Simulation summary

Calculations on a pair made of manganese incorporated on the gallium sublattice and zinc incorporated on the gallium sublattice in hexagonal GaN (charge -1, spin 2, about Cs symmetry, nucleus: Ga with 4 N at 1.91 to 1.96 Å, 3.17 Å from the atom with the most spin, mean of 2 alike) with DD-PBE0 on HSE06 geometries yield a ⁶⁹Ga quadrupole coupling constant of -7.79 MHz and an atomic spin population (Voronoi partitioning) of 0.014 electrons.